{"compound": "CaMgGa2Al", "space_group": "#22", "method": "r2SCAN+SOC", "average DOS within approximately ±0.4 eV of the Fermi level [states/eV per atom]": 0.235}
{"compound": "Ni3InSn2", "space_group": "#155", "method": "DFT-r2SCAN", "average DOS within approximately ±0.4 eV of the Fermi level [states/eV per atom]": 0.491, "maximum phonon frequency at Γ (simulation cell) [cm^-1]": 242.7}